Simulation summary

[PBEsol on rescaled r2SCAN geometries] Ru [P63/mmc], interstitial Br, under 1 bar of Br2, if no compound forms (remark: not checked against measurements; the small cell strains the interstitial, raising its energy): log10 of the bromine solubility (atoms per host atom) at 100 °C = -132.3, log10 of the bromine solubility (atoms per host atom) at 400 °C = -75.7, log10 of the bromine solubility (atoms per host atom) at 800 °C = -49.4
[RPBE on rescaled r2SCAN geometries] Mo [Im-3m, no. 229], Br–vacancy complex, equilibrated vacancies, P_Br2 = 1 bar, provided no compound phase forms (remark: not checked against measurements): log10 of the bromine solubility (atoms per host atom) at 100 °C = -51.6, log10 of the bromine solubility (atoms per host atom) at 400 °C = -30.3, log10 of the bromine solubility (atoms per host atom) at 800 °C = -20.3